Crystal, Symmetry, Theory, Result, experiment
C30H28B2N2O4, P-1, r²SCAN+rVV10, second-order elastic constant C11 15.4 GPa; second-order elastic constant C12 9.3 GPa; second-order elastic constant C13 12.0 GPa; second-order elastic constant C22 22.2 GPa; second-order elastic constant C23 10.9 GPa; second-order elastic constant C33 23.1 GPa, -
H2 Li1 P1 Se2, C2/m, r²SCAN + SOC, valence-band spin-splitting energy 0.00 meV; valence-band spin-splitting strength αv 0.00 eV Å; spin-splitting energy ΔE (CB) 0.00 meV; conduction-band spin-splitting constant α 0.00 eV Å, -
Al1 In2 La1 S6, C2/c, r²SCAN+rVV10, magnitude of CQ(In) 174 MHz; frequency of the uppermost In NQR line 28.7 MHz; principal component of the electric field gradient at the aluminum site -2.05 ×10²¹ V/m²; (Vxx − Vyy)/Vzz at the Al site 0.56; magnitude of CQ(Al) 7.25 MHz; frequency of the uppermost Al NQR line 2.06 MHz, -
TlCuThTe3, Cmcm, r²SCAN+rVV10, number of electrons in occupied 6s states per Tl atom 1.9; barycentre of the filled part of the Tl 6s band referenced to the valence band edge Ev -4.78 eV; number of electrons in occupied 6p states per Tl atom 1.0; number of electrons in occupied 3d states per Cu atom 9.8; barycentre of the filled part of the Cu 3d band referenced to the valence band edge Ev -1.97 eV; number of electrons in occupied 6d states per Th atom 2.5, -
Ge3 Na2 P3, C2/m, r²SCAN, splitting of the top two valence bands 0.00 eV, -
H1 Po2 Ta1, R3m, r²SCAN+rVV10, principal component of the electric field gradient at the tantalum site -9.95 ×10²¹ V/m²; (Vxx − Vyy)/Vzz at the Ta site 0.00; magnitude of CQ(Ta) 763 MHz; frequency of the uppermost Ta NQR line 163 MHz; principal component of the electric field gradient at the hydrogen site -0.43 ×10²¹ V/m²; (Vxx − Vyy)/Vzz at the H site 0.00, -
Al10 O19 Si2, Pm, r²SCAN, linear pressure coefficient of Eg 56.3 meV/GPa; computed ∂Eg/∂(ln V) -6.14 eV; computed dE_g^dir/d ln V -6.16 eV; bulk modulus 109 GPa, "Al5SiO9.5 (alloy, mullite, Pbam): bulk modulus 171 GPa (single crystal, 298 K, derived from single-crystal elastic constants, Brillouin spectroscopy)"
C8H3ClN3OS4, Pna2_1, r²SCAN+rVV10, saturation magnetization 0.041 T; electron spin polarisation at εF 69 %, -